Computed values

Within r²SCAN, monoclinic NiPdSi2 (P21) (biaxially strained by +4.5% in the (100) plane) is found to have a unit-cell edge length a of 4.225 Å, a b lattice parameter of 5.101 Å, a c lattice constant of 4.874 Å, a theoretical density of 7.005 g cm⁻³, a ⟨dNN⟩ of 2.336 Å and an ε⊥ (normal to the (100) plane) of -5.545 %.

Within PBEsol, hexagonal CsLaTi2S6 (P-6m2) (P = 4.5 GPa) is found to have a unit-cell edge length a of 6.413 Å, a c lattice constant of 5.550 Å, a theoretical density of 4.704 g cm⁻³, a ⟨dNN⟩ of 2.545 Å, a shortest bond length from S to its first coordination sphere of 2.371 Å and a longest S bond length in the first coordination shell of 2.393 Å.

Within PBEsol, monoclinic Cr2TiS4 (C2/m) (uniaxial strain ε = +1% along [001]) is found to have a unit-cell edge length a of 12.55 Å, a b lattice parameter of 3.371 Å, a c lattice constant of 6.043 Å, a theoretical density of 4.141 g cm⁻³, a ⟨dNN⟩ of 2.363 Å and a shortest bond length from S to its first coordination sphere of 2.326 Å.

Hf2ZrO6 (Immm) (at 3 GPa) was studied in r²SCAN, where its unit-cell edge length a equals 3.560 Å, its b lattice parameter equals 5.035 Å, its c lattice constant equals 10.68 Å, its theoretical density equals 9.441 g cm⁻³, its ⟨dNN⟩ equals 2.173 Å and its shortest bond length from O to its first coordination sphere equals 2.170 Å.

A free-standing 2D crystal of ordered W0.5Mo0.5S2 was studied in PBE, where its unit-cell edge length a equals 3.190 Å, its b lattice parameter equals 5.528 Å, its ⟨dNN⟩ equals 2.416 Å, its thickness d from the bottommost to the topmost atom equals 3.133 Å, its shortest bond length from S to its first coordination sphere equals 2.413 Å and its longest S bond length in the first coordination shell equals 2.423 Å.

MgAl2O4 (Imma) was studied in PBE, where its unit-cell edge length a equals 5.709 Å, its b lattice parameter equals 5.777 Å, its c lattice constant equals 8.121 Å, its theoretical density equals 3.528 g cm⁻³, its ⟨dNN⟩ equals 1.860 Å and its shortest bond length from O to its first coordination sphere equals 1.795 Å. Experimentally, MgAl2O4 (spinel, Fd-3m) has a density of 3.58 g/cm³ (transparent ceramic).

ZrWO2 (P-6) was studied in PBE, where its unit-cell edge length a equals 4.950 Å, its c lattice constant equals 6.846 Å, its theoretical density equals 10.53 g cm⁻³, its ⟨dNN⟩ equals 2.163 Å, its shortest bond length from W to its first coordination sphere equals 2.230 Å and its longest W bond length in the first coordination shell equals 2.288 Å.

Lu2YSc3O9 (P3m1) (-3% biaxial strain in the (0001) plane) was studied in r²SCAN, where its unit-cell edge length a equals 3.398 Å, its c lattice constant equals 17.65 Å, its theoretical density equals 6.752 g cm⁻³, its ⟨dNN⟩ equals 2.137 Å, its shortest bond length from Y to its first coordination sphere equals 2.117 Å and its longest Y bond length in the first coordination shell equals 2.117 Å.